Calculated properties

Formula; Space group; Method; Energy separation between the two highest valence bands [eV]
tetragonal indium phosphide (InP); P42/mnm; r2SCAN+rVV10; 0.00
C16H16N2O2Pd; P21/c; r2SCAN+rVV10; 0.00
monoclinic Ba2SrTc2N6; C2/m; r2SCAN meta-GGA; 0.22
AgHg2AlSe4; I-42m; r2SCAN+rVV10; 0.00
triclinic C10H13ClN6O3; P-1; r2SCAN+rVV10; 0.04
monoclinic Sr5CrN5; C2/m; r2SCAN meta-GGA; 0.74
Ba2MgF6; I4/mmm; r2SCAN meta-GGA; 0.00
monoclinic C10H16ClNO4; P21/m; r2SCAN+rVV10; 0.00
KNa2InCl6; R3; r2SCAN+rVV10; 0.00
LaInMo2O8; P-3m1; r2SCAN+U; 1.14
Li2TaNbRu2Si2; P-4m2; r2SCAN meta-GGA; 0.01
Na2PbPa2O7; Imm2; r2SCAN meta-GGA; 0.00
orthorhombic RbAg2Br3; Cmcm; r2SCAN+rVV10; 0.16
rhombohedral Rb2HgZr3O8; R3m; r2SCAN meta-GGA; 0.00
monoclinic Na3AlTe3; P21/c; r2SCAN+rVV10; 0.00
rhombohedral Li2CaPbCl6; R3; r2SCAN meta-GGA; 0.60